DFT results

Calculations on CH_ads on ruthenium (10$\bar{1}$1) with optB88-vdW//rev-vdW-DF2 (remark: the same calculation in rev-vdW-DF2 missed its lab check) yield an energy of formation from CH$_{4}$(g) and H$_{2}$(g) of 0.05 eV.